DFT results

Within DFT (LDA), GeSe6Sn2 (space group C2/m) is found to have a computed E_gap (HOMO-LUMO) of 0.030 eV.